1. Pt_Ti in TiSi₂(131) (C54 phase, Si/Ti termination, site depth 0.6 Å), axes a < b < c: rev-vdW-DF2 Pt height above the topmost atoms of the clean surface -0.80 Å, off-centre displacement of the platinum atom 0.20 Å, nearest-neighbor Pt–Si distance 2.51 Å, nearest-neighbor Pt–Ti distance 3.02 Å, q_Bader(Pt) -1.23 e, max. host atom displacement 0.15 Å